Task: estimate the RPBE on r2SCAN+rVV10 geometries result for one Pt atom on free-standing monolayer 1H-MoS2 with Nb in place of one Mo (remark: not checked against measurements).
Answer: cross-layer diffusion barrier starting at the landing site 4.34 eV

Q: What does vdW-DF2 give for CH₂ adsorbed on TiN(111) terminated by a NH monolayer that continues the N sublattice (coverage 1.08 per nm², reacted: CH3 (with H from the surface, on N)) (remark: not checked against measurements; an idealized termination; other products may be lower)?
A: The E_ads for reactive adsorption from the gas phase (negative if exothermic) is -4.03 eV.

Task: estimate the r2SCAN+rVV10 result for the etch step NF3(g) → F (on 3 Cu) + NF2 (on 1 Cu) (NF3 breaking its N-F bond) on bare Cu(111) (0.88 nm² cell) (remark: not checked against measurements; a structure isn't fully relaxed).
Answer: activation barrier relative to the adsorbed state 0.29 eV, transition-state energy relative to the separated reactants 0.06 eV, E_b,rev 2.22 eV and overall activation barrier (maximum energy increase from any state to a subsequent one) 0.29 eV

Q: What does PBEsol (partly with r2SCAN force constants) + T-matrix and Boltzmann transport give for H on P's site in zinc-blende AlP (space group F-43m) (charge +2, H relaxed off the site, no free-carrier scattering, 1e20 defects/cm³) (remark: the same calculation in r2SCAN missed its lab check on dopants that give free carriers)?
A: The κ_L (300 K, defect mass perturbation only) is 67.7 W m⁻¹ K⁻¹.

Q: What does rev-vdW-DF2 give for the reaction SiHN(C(CH3)(NCH3))(CH3)* → Me-amd* + SiH* on Ni(111) (Me-amd: N,N'-dimethylacetamidinate)?
A: The breaking N-Si bond distance at the TS is 2.54 Å, the imaginary frequency of the transition state (magnitude, rigid slab) is 131 cm^-1, the net QTAIM charge on the adsorbate in the transition state is 0.20 e and the ZPE(TS) − ZPE(reactant state) is -0.03 eV.

Task: estimate the harmonic transition-state theory on RPBE//rev-vdW-DF2 result for the reaction CH2OH* → HCHO* + H* on Mo(321).
Answer: log10 of the rate constant of the forward reaction in s⁻¹ at 200 °C 7.8, log10 of the rate constant of the forward reaction in s⁻¹ at 300 °C 8.6, log10 of the rate constant of the forward reaction in s⁻¹ at 400 °C 9.3 and log10 of the reverse rate constant in s⁻¹ at 300 °C, per site at unit coverages -1.1

Q: What does r2SCAN on r2SCAN+rVV10 geometries give for a C atom (in C9H24NO3Si, which has no bond to the surface; bonded to 2 H and 2 C) of reacted (3-aminopropyl)triethoxysilane (turned into C9H24NO3Si (with H from the slab, with no bond to the surface)) on (0001) surface of ruthenium with every fcc hollow occupied by one hydrogen atom (at a coverage of 0.63/nm²) (remark: other products may be lower; the hole is probably overscreened in this small cell)?
A: The Bader charge of C with the core hole (hole charge included) is -1.04 e and the increase in the adsorbate's Bader electron population with the core hole (an overestimate of the charge transfer) is 0.23.

Task: estimate the B2GP-PLYP-D3(BJ)//ωB97X-D3(BJ) result for the gas-phase dissociative ionization e⁻ + iPrOH → (CH3)2COH⁺ + H + 2 e⁻ (parent molecule: isopropanol) (remark: this method's mean absolute error is over its lab check's limit).
Answer: thermodynamic threshold energy at 0 K 9.99 eV